gas-phase dissociative ionization e⁻ + W(CO)5(thf) → W(CO)4(thf) + CO⁺ + 2 e⁻, thf: tetrahydrofuran | ωB97M-V//ωB97X-D3(BJ) (remark: not checked against measurements) | reaction threshold energy from thermochemistry at 0 K 15.75 eV
Fe substituting for Ga near the a-Al2O3/a-InGa3Zn2O8 interface, 0.4 Å into the amorphous InGa3Zn2O8 from interface 1, at a site bonded to 4 O | r2SCAN (remark: one site in one model; the glass itself may hold the carrier; includes a wider rearrangement of the stack; not converged with the cell's size; an unsure charge correction) | (+3/+2) charge transition level above the VBM of amorphous InGa3Zn2O8 0.35 eV | (+2/+1) charge transition level above the VBM of amorphous InGa3Zn2O8 0.82 eV | (+1/0) charge transition level above the VBM of amorphous InGa3Zn2O8 1.31 eV
AlSb (space group F-43m), recoiling Sb atom, bonded to 4 Al, 144-atom cell at 0 K, kicked along [1 0.08 0.09], 55° from pointing at a bonded neighbour, on a line that passes 1.6 Å from the Al atom 4.9 Å ahead, one trajectory after a recoil of 14.3 eV | PBEsol on r2SCAN geometries (remark: not checked against measurements) | max. PE over trajectory frames (perfect lattice taken as zero) 10.14 eV
4H-SiC (P63mc) with V on 2.78% of the C sites (1.3×10²¹ cm⁻³), periodic array of neutral dopants, site beside 4 Si (hexagonal), at the undoped r2SCAN lattice, site symmetry m, no spin-orbit coupling | LAK on r2SCAN geometries (remark: not checked against measurements; another form is close in energy, and other methods may prefer it) | calculated mean energy of the third-lowest minority-spin impurity band in the gap (above the valence band edge) 1.93 eV | calculated bottom of the third-lowest minority-spin impurity band in the gap (above the valence band edge) 1.86 eV | calculated top of the third-lowest minority-spin impurity band in the gap (above the valence band edge) 1.99 eV | filling of the third-lowest minority-spin impurity band in the gap 100 % | share on V of the third-lowest minority-spin impurity band in the gap 59 % | share on V's neighbors of the third-lowest minority-spin impurity band in the gap 15 %
bond scission in Mo(NH)(PF3)4* to give Mo(NH)(PF3)3* and PF3* on a β-Mo2N(001) slab terminated by Mo and N atoms | harmonic transition-state theory on r2SCAN+rVV10//rev-vdW-DF2 (remark: the same calculation in rev-vdW-DF2 missed its lab check on barriers; further bonds break past the saddle) | log10 kb (s⁻¹ per site, unit coverages) at 300 °C 8.7
HfZrO4 (space group Cmmm), Rh on Hf's site | HSE06 | Rh–O nearest-neighbour bond length for charge +1 1.94 angstrom | displacement of Rh from the lattice site in charge state +1 0.00 angstrom | Rh–O nearest-neighbour bond length for charge 0 1.99 angstrom | displacement of Rh from the lattice site in charge state 0 0.00 angstrom | Rh–O nearest-neighbour bond length for charge -1 2.06 angstrom | displacement of Rh from the lattice site in charge state -1 0.00 angstrom
vitreous GeO2, reaction Ge-O + HBr → Ge-Br + H-O of one molecule with one Ge-O bond, at one 1.74 Å bond picked for a low transition state, with the attacked Ge bonded to 4 O, and the leaving O to 2 Ge at an angle of 131° to the bond | PBE0-D3(BJ) on r2SCAN+rVV10 geometries (remark: a learned potential made the glass; the attacked bond doesn't fully break) | calculated Γ-point electronic gap of the cell in the reaction's final state 3.98 eV
amorphous 2:3:1 indium-gallium-zinc oxide, In atom (bonded to 5 O at 2.06 to 2.19 Å), defect-free, quenched sample 3 | HSE06 on r2SCAN geometries (remark: such values missed their lab check, which had only other elements; a learned potential made the glass) | QCC C_Q for In-115 -210 MHz
freestanding (100)-oriented cubic fluorite CeO2 (Fm-3m) film 6 cation layers thick, with 1 HF taken up on each face per 29 Å² cell | one-shot HSE06 on r2SCAN+rVV10 orbitals and geometries (remark: this method missed its lab check; sensitive to the arrangement of H; the k-mesh can miss a band edge) | mean bulk-based ionization potential (IP) of the top and bottom surfaces 8.17 eV
non-crystalline In-Zn oxide of metal composition In:Zn = 1:3, O atom (bonded to 4 Zn at 1.97 to 2.08 Å), defect-free, quenched sample 6 | r2SCAN (remark: such values missed their lab check; a learned potential made the glass) | electric quadrupole coupling constant C_Q of the O-17 nucleus -2.43 MHz | quadrupole asymmetry parameter η 0.41
SiF2(ads) → SiF(ads) + F(ads) on the Pt(111) surface | harmonic transition-state theory on RPBE//rev-vdW-DF2 | lg(k_fwd/s⁻¹) at 200 °C -5.7 | lg(k_fwd/s⁻¹) at 300 °C -2.5 | lg(k_fwd/s⁻¹) at 400 °C -0.3 | log10 kb (s⁻¹ per site, unit coverages) at 300 °C 12.2 | log10 of the reaction probability per incident gas molecule at 300 °C 0.0
a free-standing (-111) film of 6 cation layers cut from monoclinic (P21/c) ZrO2, bare, doped with 1 Y for Zr and 1 interstitial H per 44 Å² cell, dopants in the outermost cation layer | LDA on r2SCAN+rVV10 geometries (remark: not checked against measurements) | energy of solution with bixbyite Y2O3 and H2O as reactants and monoclinic ZrO2 as product -1.691 eV per Y | Δ(E_vac,near − E_vac,far) on doping (faces near to and far from the dopants) -0.83 eV
reaction Ni(acac)2(g) + 5 Al(CH3)3(g) + 2 H2(g) → NiAl3(s) + 2 AlH2(acac)(g) + 15 CH3(g), acac: acetylacetonate | optB88-vdW//rev-vdW-DF2 (remark: this method missed its lab check, putting depositions too far uphill) | reaction energy (electronic) 22.33 eV | reaction free energy at 200 °C with each gas at 1 bar 15.19 eV | reaction free energy at 300 °C with each gas at 1 bar 13.97 eV | reaction free energy at 400 °C with each gas at 1 bar 12.76 eV
non-crystalline In-Ga oxide of metal composition In:Ga = 2:1, In atom (bonded to 6 O at 2.00 to 2.56 Å), defect-free, quenched sample 8 | HSE06 on r2SCAN geometries (remark: such values missed their lab check, which had only other elements; a learned potential made the glass) | QCC C_Q for In-115 -295 MHz
thermal ALD recipe for Ni on Ni(111) (Ni(acac)2 dose, purge, H2 dose, purge), doses: 10 Pa for 2 s then 100 Pa for 10 s, with 5 s purges, acac: acetylacetonate | a mean-field microkinetic model on r2SCAN+rVV10//rev-vdW-DF2 (worse than guessing on published processes) (remark: this model missed its lab check; the model has no sink for the precursor's carbon, so any that stays limits growth) | ALD window start temperature (temperature scan 50 to 400 °C) 200 °C
Pca2₁ Hf0.25Zr0.75O2 with 12.5% La on cation sites, compensated by vacancies on 3.12% of O sites, stress-free, one quasi-random Zr21Hf7La4O62 cell, single domain, axis 1 the long one and 3 along the polarization as counted from fluorite | LDA (remark: not checked against measurements; the polar phase is strongly distorted) | elastic stiffness coefficient c11 (Voigt notation) 335 GPa | elastic stiffness coefficient c22 (Voigt notation) 391 GPa | elastic stiffness coefficient c33 (Voigt notation) 377 GPa | elastic stiffness coefficient c23 (Voigt notation) 149 GPa | elastic stiffness coefficient c13 (Voigt notation) 125 GPa | elastic stiffness coefficient c12 (Voigt notation) 139 GPa
non-crystalline In-Ga oxide of metal composition In:Ga = 1:2, Ga atom (bonded to 5 O; to 4 O without the defect; 2.60 Å from the defect) at interstitial H (charge +1; as a hydroxyl; nearest metals Ga at 2.5 Å, In at 2.6 Å, Ga at 2.6 Å, In at 2.7 Å and In at 2.9 Å) | r2SCAN (remark: not checked against measurements; a learned potential made the glass; without the cell's charged background, about 0.2 eV higher per unit of positive charge; with the core hole its sign may differ) | initial-state chemical shift of the Ga 1s binding energy from its mean in the defect-free film 0.10 eV | initial-state Ga 1s core-level shift (CLS) from the same atom's binding energy in the pristine structure 0.06 eV
Pd diffusion along the Σ5 (210)[001] symmetric tilt grain boundary in fcc Cu | RPBE (remark: the same calculation in r2SCAN missed its lab check) | ΔE_seg (reference: most stable solute site in bulk Cu, negative = segregation favored) -0.25 eV
Ga on Si's site near the interface of Si3N4 on the polar faces of Al0.25Ga0.75N, 1.7 Å into the amorphous Si3N4 from interface 1, the metal face, (0001), of Al0.25Ga0.75N against Si3N4, at a site bonded to 4 N | TASK (remark: one site in one model; one charge is only metastable; the glass itself may hold the carrier; the same calculation in HSE06 missed its lab check) | trap energy ET − EV for the 0/-1 transition, with respect to the Al0.25Ga0.75N valence band 0.33 eV
monoclinic ZrO2(010) between TiN(001) electrodes with 5.5 more O per nm², added F atom (bonded to 1 Ti at 2.08 Å and 2 Zr at 2.14 to 2.64 Å; 2.0 Å into the monoclinic ZrO2(010) from the electrode's outer plane) at F on O's site (2.0 Å into the monoclinic ZrO2(010) from the electrode's outer plane) in a stack | LAK ΔSCF on r2SCAN geometries (remark: atoms' shifts narrowly missed their lab check; one small model of the interface; the oxide's binding energies are probably too high) | F 1s BE (vs. EF, calibrated to one measured line) 685.42 eV
diamond-cubic Ge (space group Fd-3m), Al on Ge's site next to interstitial F, in its lowest form at each charge | HSE06 | formation energy relative to the unstrained crystal at -1.5% hydrostatic volume strain, defect charge 0 127 meV | formation energy relative to the unstrained crystal at +1.5% hydrostatic volume strain, defect charge 0 -124 meV | formation energy shift for q = 0 under +2% in-plane biaxial strain on (001), energetically preferred orientation -218 meV | strain-induced shift in formation energy for the lowest-energy defect orientation, uniaxial stress along [110], -1% strain, q = 0 24 meV | strain-induced shift in formation energy for the lowest-energy defect orientation, uniaxial stress along [110], +1% strain, q = 0 -83 meV
Al7BN8 (space group Cm, monoclinic), Fe atom occupying an Al lattice site, an ordered alloy, on the 4b site with 4 N neighbours at a mean 1.90 Å | r2SCAN with HSE06 band edges (remark: less sure for a partly filled d or f shell; an unsure finite-size correction; the host's gap may be too narrow; this method missed its lab check) | (+3/+2) charge transition level above the VBM 0.52 eV | (+3/+2) charge transition level below the CBM 4.56 eV
wurtzite ZnO(10-10) hydroxylated to 3.0 terminal and 3.0 bridging OH plus 3.0 adsorbed H2O per nm², surface O atom (bonded to H and Zn, and to Hf of the adsorbate; donating an H bond to O; 0.1 Å below the adsorbate-free surface's top heavy atom) beside the adsorbed product of the step O-H* + Hf(NEtMe)4 → O-Hf(NEtMe)3* + HNEtMe, coverage 0.75 per nm² | r2SCAN+rVV10 (remark: the product may have lower forms) | O-H bond distance 0.99 angstrom | O-Zn bond distance 1.94 angstrom | d(O–Hf_ads) 2.11 angstrom | H···acceptor distance of the hydrogen bond donated to O 1.73 angstrom
O vacancy in the interfacial region of orthorhombic Hf0.5Zr0.5O2(100) on amorphous Al2O3, 4.6 Å into the orthorhombic Hf0.5Zr0.5O2 from interface 2, at a site bonded to 1 Hf + 2 Zr | HISS (remark: one site in one model; the same calculation in HSE06 missed its lab check) | CTL (+2/+1) relative to the o-Hf0.5Zr0.5O2 VBM 4.18 eV | CTL (+1/0) relative to the o-Hf0.5Zr0.5O2 VBM 4.74 eV | CTL (0/-2) relative to the o-Hf0.5Zr0.5O2 VBM 5.91 eV
4H-SiC(0001) terminated by one H per top-layer Si atom, after adsorption of 4.1 HF nm⁻², removal of one surface atom as SiHF2(g), 0.98 nm² cell | RPBE//r2SCAN+rVV10 (remark: not checked against measurements; a rebuilt layer, which a real surface needn't reach; an upper bound; on the hexagonally stacked one of this polytype's two terraces) | energy cost of removal at the easiest site found, with any ligands abstracted from the surface 3.39 eV
amorphous SiO2 with 4.1 OH per nm², band of the symmetric C-H stretch of CH3 bonded to N (one mode per cell) at the reacting site after the step (O)2Hf(NEtMe)2* + H2O → (O)2Hf(NEtMe)(OH)* + HNEtMe (earlier: Hf(NEtMe)4 binds at O-H and loses NEtMe as HNEtMe, then the grafted group loses NEtMe as HNEtMe to another O-H), 1.5 nm² cell | r2SCAN+rVV10 (remark: one small patch, and a learned potential made the glass; the product may have lower forms) | mean bond distance of the stretching bonds 1.098 angstrom | Cartesian interatomic force constant along the bond 28.3 eV/Å²
bixbyite In2O3 (space group Ia-3), Hf on In's site next to interstitial O, charge 0, spin 1/2, on the In site with 6 O at a mean 2.19 Å, about C1 symmetry, nucleus: O with 1 Hf at 2.07 Å, 1 O at 2.09 Å and 2 In at 2.09 to 2.19 Å, 2.09 Å from the atom with the most spin | PBEsol on HSE06 geometries (remark: this charge is never the stable one) | ¹⁷O hyperfine coupling (Axx + Ayy + Azz)/3 -53.9 MHz | axial component of the ¹⁷O hyperfine tensor, (A∥ − A_iso)/2 -61.9 MHz | e²qQ/h for ¹⁷O -3.66 MHz | spin-up minus spin-down electron count in the atom's Voronoi cell 0.391 electrons
amorphous In-Ga oxide (In:Ga = 1:1), O atom (bonded to 2 In and 1 Ga; 2.98 Å from the defect) at interstitial H (charge -1; as H on metal; nearest metals In at 1.8 Å, In at 2.2 Å, In at 2.5 Å, Ga at 3.0 Å and Ga at 3.2 Å) | r2SCAN (remark: such values missed their lab check; a learned potential made the glass; usually not the lowest form at this charge) | electric quadrupole coupling constant C_Q of the O-17 nucleus 5.86 MHz | quadrupole asymmetry parameter η 0.22
second transition state in the aqueous cleavage of the Si-O bond of SiH3-OH by water (helped by H3PO4), 3 further explicit waters, etchant at 1 mol/L, associative path; at this point: Si-O breaks and H transfer | ωB97M-V/SMD//B3LYP-D4 | WBI of the Si–O bond to the leaving group 0.32 | IAO atomic charge at the Si centre 0.99 e | q_IAO(leaving O) -0.72 e
non-crystalline Ga-Zn oxide of metal composition Ga:Zn = 1:2, O atom (bonded to 1 Ga and 2 Zn; 3.24 Å from the defect) at an O vacancy holding one H (charge +1; as H on metal; the missing O was bonded to 1 Ga and 3 Zn; nearest metals Ga at 1.8 Å, Zn at 2.0 Å, Zn at 2.3 Å, Zn at 3.1 Å and Ga at 3.4 Å) | r2SCAN (remark: not checked against measurements; a learned potential made the glass; includes a lasting rearrangement of the glass; without the cell's charged background, about 0.2 eV higher per unit of positive charge; with the core hole its sign may differ) | initial-state chemical shift of the O 1s binding energy from its mean in the defect-free film 0.67 eV | initial-state O 1s core-level shift (CLS) from the same atom's binding energy in the pristine structure 0.41 eV
clean Ru(0001) surface, band of the umbrella of CH3 bonded to N (one mode per cell) at the reacting site after the step NMe2* → NMe* + CH3* (earlier: NMe2 is adsorbed alone), 1.0 nm² cell | PBEsol (remark: such values missed their lab check in r2SCAN+rVV10; the product may have lower forms) | band position (harmonic approximation) 1342 cm-1
baddeleyite-type hafnium(IV) oxide, Sr atom occupying a Hf lattice site adjacent to a Nb atom occupying a Hf lattice site, charge 0, spin 1/2, about C1 symmetry, nucleus: Sr with 7 O at 2.33 to 2.47 Å, part of the defect, 2.37 Å from the atom with the most spin | DD-PBE0 on HSE06 geometries (remark: this charge is never the stable one; the isotropic part lacks core polarization) | strontium-87 Fermi-contact hyperfine coupling -16.6 MHz | ⁸⁷Sr anisotropic hyperfine coupling b (A∥ = a + 2b) -5.42 MHz